## rhombohedral Sn2Se3 in No. 166, 2D form, 1 layer
HISS results
electronic density of states near the Fermi level (within about 0.2 eV): 0.264 states/eV per atom

## rhombohedral PtS2 in No. 166, 2D form, 1 layer
HSEsol results
average electron effective mass: 0.35 m_e